Simulation summary

Cl-covered W(110) at a coverage of 14.2 Cl atoms/nm², starting from the clean surface, periodic surface cell, 0.85 nm² in area; r2SCAN+rVV10 (remark: a rebuilt layer, which a real surface needn't reach; from a provisional projection); mean Cl-W ICOHP (added Cl bonded to 3 W): -2.31 eV; mean Cl-W bond order ICOBI (added Cl bonded to 3 W): 0.32
non-crystalline In–Ga–Zn oxide with [In]:[Ga]:[Zn] = 10:1:1, Ga atom (bonded to 4 O at 1.80 to 1.88 Å) (the lower in coupling of 2 such), quenched sample no. 4, free of defects; LAK on r2SCAN geometries (remark: such values missed their lab check; a learned potential made the glass); quadrupole coupling C_Q of ⁷¹Ga: -14.1 MHz
one W atom on free-standing monolayer 1T-HfSe2 with two Se vacancies, one in each face and as close as they can be; r2SCAN+rVV10 (remark: this method missed its lab check; may not be converged; includes a lasting relaxation of the sheet; the empty opening is metastable); energy relative to the free atom (at the transition state for passing through): -4.13 eV; energy relative to bulk W (at the transition state for passing through): 4.23 eV; energy relative to an adatom on the pristine sheet (at the transition state for passing through): -0.11 eV
wz-GaN with a cation-site La concentration of 4.17%, fully relaxed Ga₄₆La₂N₄₈ supercell, one special quasi-random structure; HSE (remark: not checked against measurements); static permittivity perpendicular to c (at fixed strain): 9.98; static permittivity along c (at fixed strain): 11.12